Simulation summary

[DFT (r2SCAN)] Pb2SnSTe2 (P3m1, trigonal), -0.8% biaxial strain in the (0001) plane: a-axis length = 4.412 Å, lattice constant c = 11.09 Å, mass density = 7.287 g/cm3, average nearest-neighbor distance = 3.048 Å, shortest Te–neighbor distance in the first coordination shell = 3.087 Å, maximum distance from Te to its first-shell neighbors = 3.356 Å
[DFT (PBEsol)] Hf2ZrPt3Zn3 (Amm2, orthorhombic): bulk modulus K = 167 GPa
[hybrid DFT (HSE06)] WAlSe4 (Cmmm, orthorhombic): average DOS within approximately ±0.2 eV of the Fermi level = 0.467 states/eV per atom
[DFT (r2SCAN)] BiSbS2O6F2 (Pm): orientationally averaged effective hole mass (harmonic average) = 2.770 m_e, max. Γ phonon freq. (computed cell) = 1012 cm-1
[OFR2] SrCa2Ga (P4/mmm, tetragonal): average DOS within approximately ±0.2 eV of the Fermi level = 0.878 states/eV per atom
[DFT (LDA)] Hf2TiRu3Al6 (Imm2, orthorhombic): energy of mixing ΔE_mix (reference states: TiRuAl2 and HfRuAl2, both in space group F-43m) = -0.929 meV/atom
[HSE06+D3(BJ)] SO3 (P21/c, monoclinic): computed min. direct gap = 7.850 eV
[PET-OMat-S (machine-learned potential)] YZrPt (P4/nmm): average volume per atom = 24.4 A^3/atom
[PET-OMAD-S (machine-learned potential)] HgO (I4/m) (remark: doubtful: it relaxed to a cell whose proportions differ from the given one's by over 8%): average lattice thermal conductivity at 300 K = 2.179 W/(m·K), κL perpendicular to c at 300 K = 2.666 W/(m·K), c-axis phonon thermal conductivity κph at T = 300 K = 1.205 W/(m·K), directionally averaged lattice thermal conductivity at 300 K without isotope scattering = 2.183 W/(m·K)
[DFT (PBEsol)] Sr3Lu4O9 (R32, rhombohedral) (remark: without LO-TO splitting): top zone-centre optical mode = 668 cm-1
[DFT (r2SCAN)] Rb2CaThO4 (P2/m, monoclinic), +2.4% biaxial strain in the (010) plane: maximum distance from Th to its first-shell neighbors = 2.384 Å, (010) out-of-plane strain = -1.115 %
[DFT (r2SCAN)] YSc5Se3S3 (Cm, monoclinic): mass density = 4.549 g/cm3, average nearest-neighbor distance = 2.629 Å, a-axis length = 6.452 Å, b-axis length = 11.18 Å, lattice constant c = 6.893 Å, conventional unit-cell parameter β = 108.2 deg
[DFT (r2SCAN)] beta-NaFeO2-type ZnGeN2: E_form = -0.33 eV per atom
[r2SCAN+rVV10] In3GaSe2S2 (R3m), at 4.5 GPa: average volume per atom = 24.0 A^3/atom
[TM] MgAg2SiSe4 (I-42m, tetragonal), -3% uniaxial strain along [001]: energy difference ΔE with respect to the unstrained lattice = 1.850 meV/atom, uniaxial stress σ (positive in tension) = -0.755 GPa
[DFT (r2SCAN)] AgIn2NiBi2 (F222, orthorhombic): computed band gap Eg = 0.00 eV